| formula | space group | case | functional | remark | result | measured |
|---|---|---|---|---|---|---|
| Sn3Ge4C | P3m1 | under 6 GPa | GFN1-xTB (tight binding) | - | volume 21.8 Å3/atom | - |
| InBNP | R3m | under 10 GPa | r²SCAN | - | cell parameter a 3.296 angstrom; lattice parameter c 16.64 angstrom; mass density 5.426 g/cm³; mean nearest-neighbour (NN) spacing 1.787 angstrom; shortest B–neighbor distance in the first coordination shell 1.512 angstrom; largest B–ligand distance in the first coordination shell 1.512 angstrom | - |
| LaPtZn | P-6m2 | - | GGA-PBEsol | - | lowest optical phonon frequency at Γ (imaginary shown as negative) 74.30 cm-1 | - |
| Ta4W4TiRu | P-1 | - | HSE | - | volume 16.4 Å3/atom | - |
| Mg2GaAl2 | P2/m | - | vdW-DF-cx | - | DOS within ~0.2 eV of EF 0.391 states/eV per atom | - |
| SrPd | R-3m | - | HISS+SOC | - | DOS within ~0.2 eV of EF 0.452 states/eV per atom | - |
| MgGaAlSe2Te2 | C2 | - | r2SCAN+rVV10 | - | enthalpy of formation -0.82 eV/atom | - |
| Ba4Mg2BiAsSb2 | Pm | - | GGA-PBEsol | - | hole eff. mass (directional harmonic avg.) 0.610 m_e | - |
| Pb4SSe2Te | P4/mmm | - | r²SCAN | - | cell parameter a 4.410 angstrom; lattice parameter c 12.44 angstrom; mass density 7.868 g/cm³; mean nearest-neighbour (NN) spacing 3.034 angstrom | - |
| Ta4CoSi | I422 | - | LDA | - | volume 15.2 Å3/atom | - |
| SiGe7 | P-4m2 | -1% strain applied along the [110] axis | GGA-PBEsol | - | volume 22.3 Å3/atom | - |
| Cu3NbSe3Te | R3m | - | vdW-DF-C09 | - | enthalpy of formation -0.30 eV/atom | - |
| ZrNbGeS6 | P3m1 | - | HSE | doubtful: it includes the strain energy of another functional's geometry | enthalpy of formation -0.97 eV/atom | - |
| CdInAlSe3Te | P1 | - | vdW-DF3-opt2 | - | volume 28.6 Å3/atom | - |
| SrTiP2O8 | C2/m | - | r²SCAN | - | lowest optical phonon frequency at Γ (imaginary shown as negative) 30.66 cm-1 | - |
| Sr2YAgSe4 | P2/m | - | r2SCAN+D3(BJ) | - | theoretical direct band gap 1.598 eV | - |
| PtPd3 | Cmmm | - | PET-OMAD-S (machine-learned potential) | - | volume 14.6 Å3/atom | - |
| MgYScPt2 | I-4m2 | +1% biaxial strain in the (001) plane | r²SCAN | - | theoretical energy gap 0.00 eV | - |
| Au | Fm-3m | +2% uniaxial strain along [110] | r²SCAN | - | electron-phonon coupling parameter 0.216; electronic mean free path at T = 300 K 30.02 nm | unstrained Au (Fm-3m): electron–phonon coupling constant = 0.13 (femtosecond pump-probe reflectivity) |
| Mg5CdO6 | P4/mmm | - | MACE-MPA-0 (machine-learned potential) | - | enthalpy of formation -2.49 eV/atom | - |
| BaHfAs2O8 | C2/m | - | vdW-DF2 | - | enthalpy of formation -2.43 eV/atom | - |
| SnSi2 | P3m1 | +2.4% biaxial strain in the (0001) plane | HSE | - | theoretical direct band gap 0.481 eV | - |
| CsScO2 | P4/nmm | - | HSE06+BSE | - | binding energy Eb of the lowest-energy direct exciton 0.957 eV; excitation energy of the lowest-lying bright excitonic state 4.200 eV; refractive index at λ = 589 nm from the Bethe–Salpeter equation 1.941 | - |
| chalcopyrite copper aluminum telluride | - | under 1.5 GPa | rVV10 | - | volume 27.9 Å3/atom | - |
| Na3InP2 | Ibam | -2% biaxial strain in the (001) plane | GGA-PBEsol | - | lowest optical phonon frequency at Γ (imaginary shown as negative) 10.02 cm-1 | - |
| Ga3AlP2N2 | Amm2 | - | PET-OMat-S (machine-learned potential) | - | shear modulus (VRH average) 69.04 GPa; VRH-averaged elastic modulus E 170.5 GPa; Hill-averaged Poisson ratio 0.235; calculated Vickers hardness (empirical relation) 10.43 GPa; isotropic aggregate VP 6.806 km/s; transverse wave speed cT in a polycrystalline solid 4.006 km/s | - |
| Cr4N | Cmmm | - | SCAN+rVV10 | - | DOS within ~0.2 eV of EF 1.098 states/eV per atom | - |
| Sn5C3Si2 | Cm | - | TASK | - | DOS within ~0.2 eV of EF 0.089 states/eV per atom | - |
| Zr6Al2GaC3 | C2/m | - | GGA-PBEsol | - | bulk modulus 129 GPa | - |
| MgZn3TeS2Se | Amm2 | - | LDA | - | enthalpy of formation -0.78 eV/atom | - |
| Rb2NaInI4 | P2/m | (100) biaxial strain, ε = +0.75% | HSE | - | theoretical direct band gap 3.603 eV | - |
| TiRhSi | P63/mmc | - | OFR2 | - | volume 13.8 Å3/atom | - |